Formula & System & Method & Remark & Adsorption energy (negative if bound) [eV] \\
\hline
Mo(C6H6)2 adsorbed on α-cristobalite SiO2(101) with 4.9 single silanols per nm² & coverage 0.61 per nm², intact & ωB97M-V//r²SCAN+rVV10 & the same calculation in r2SCAN+rVV10 missed its lab check & -0.91 \\
NH$_{2}$ adsorbed on the clean NiSi(010) surface, indexed in the Pnma setting with b shortest & molecular adsorption, coverage 0.89 nm⁻² & RPBE & not checked against measurements; the thin slab distorts; the surface is metastable, as it has a lower form & -3.12 \\
Zr(NEtMe)4 adsorbed on fluorinated α-Al2O3(0001), with 15.3 bridging F per nm² & molecular adsorption, coverage 0.73 nm⁻² & ωB97M-V//r²SCAN+rVV10 & not checked against measurements & -0.78 \\
Ru(EtCp)2 adsorbed on β-Si3N4(0001) with 6.0 OH and 6.0 NH per nm² & molecular adsorption, coverage 0.67 nm⁻² & RPBE-D3//r²SCAN+rVV10 & not checked against measurements; the surface is metastable, as it has a lower form & -0.77 \\
tBuNH2 adsorbed on bare W(110) & coverage 0.88 per nm², intact & r²SCAN+rVV10 & this method missed its lab check & -1.60 \\
adsorbed SiCl$_{4}$ on fluorinated monoclinic-phase HfO$_{2}$(001) with a bridging F density of 7.6 nm⁻² & molecular adsorption, coverage 0.95 nm⁻² & rev-vdW-DF2//r²SCAN+rVV10 & not checked against measurements; one of several forms of this termination; the surface is metastable, as it has a lower form; at best metastable, as a reacted form is lower in r2SCAN+rVV10 & -0.43 \\
dicobalt hexacarbonyl tert-butylacetylene adsorbed on hydroxylated anatase TiO2(001), with 4.7 terminal OH per nm² & coverage 0.78 per nm², intact & rev-vdW-DF2//r²SCAN+rVV10 & not checked against measurements; the real surface's reconstruction is left out & -0.88 \\
EtNH2 adsorbed on Ru(0001), with a quarter layer of O in hcp hollows (2×2) & molecular adsorption, coverage 0.99 nm⁻² & rev-vdW-DF2 & not checked against measurements & -1.67 \\